DFT results

PET-MAD-S 1.6 (machine-learned potential) predicts that CuAu-ordered silver indium diselenide has a ΔEf of -0.52 eV/atom. When AgInSe2 (I-42d) is measured, the formation enthalpy is -241.8 kJ/mol. PET-MAD-S 1.6 (machine-learned potential) gives RhRu7 (Cmm2) a ΔEf of 0.01 eV/atom. SevenNet-0 (machine-learned potential) predicts that ZnK2Cs2As2 (R-3m) has a ΔEf of -0.43 eV/atom. AM05 gives Ga3BP3Sb (Amm2) a ΔEf of -0.19 eV/atom. vdW-DF2 gives Mg4GeSe5 (I4/m) (remark: doubtful: the cell's symmetry or starting geometry may have kept it from a lower structure) a ΔEf of -1.09 eV/atom. DFT-r2SCAN gives B4P2AsSb (Amm2) a ΔEf of -0.08 eV/atom. optPBE-vdW predicts that Ni3Sn (P63/mmc) has a ΔEf of -0.16 eV/atom. As measured, it has a formation enthalpy of -99.6 kJ/mol, or -0.258 eV/atom (LT, 298 K, nominal composition Ni0.74Sn0.26, tin solution calorimetry). r²SCAN+SOC gives BaSrZn2SiSn (P3m1) a ΔEf of -0.53 eV/atom. r²SCAN+rVV10 gives TiZrZn2O6 (R3) a ΔEf of -2.77 eV/atom. DFT-r2SCAN gives cadmium orthosilicate (Pbam) a ΔEf of -1.87 eV/atom. optB88-vdW predicts that Ga2VNb3C2 (P3m1) (remark: doubtful: it includes the strain energy of another functional's geometry) has a ΔEf of -0.54 eV/atom. DFT-r2SCAN gives dimolybdenum carbide (R-3m) a ΔEf of -0.10 eV/atom. Experiment gives Mo2C (phase not stated) a formation enthalpy of -10.9 kcal/mol (298 K). DFT-HSE06 gives MoGeSi (I4mm) a ΔEf of -0.34 eV/atom. BEEF-vdW gives GaAl2In2P4As (Imm2) a ΔEf of -0.41 eV/atom. optB88-vdW gives HfMo3C2N2 (P-3m1) (remark: doubtful: it includes the strain energy of another functional's geometry) a ΔEf of -0.47 eV/atom. r²SCAN+D3(BJ) gives magnesium orthogermanate (Imma) a ΔEf of -2.61 eV/atom. DFT (LDA) gives Zr2GeAsTe2 (P-4m2) a ΔEf of -0.93 eV/atom. DFT-PBEsol predicts that In2GaN3 (Cmc21) has a ΔEf of -0.16 eV/atom. DFT-r2SCAN gives ZnPt2Ag (I-4m2) a ΔEf of -0.20 eV/atom. vdW-DF-cx predicts that Ga4InAs5 (R3m) (remark: doubtful: it includes the strain energy of another functional's geometry) has a ΔEf of -0.25 eV/atom. DFT-r2SCAN gives Sn5C3 (R3m) a ΔEf of 0.64 eV/atom. PET-OMat-S (machine-learned potential) predicts that TlAuScLi (F-43m) has a ΔEf of -0.46 eV/atom. DFT-HSE06 gives Cd4HgSe5 (I-4) a ΔEf of -0.68 eV/atom. vdW-DF-cx gives ZnMg4Se5 (R3m) (remark: doubtful: it includes the strain energy of another functional's geometry) a ΔEf of -1.12 eV/atom.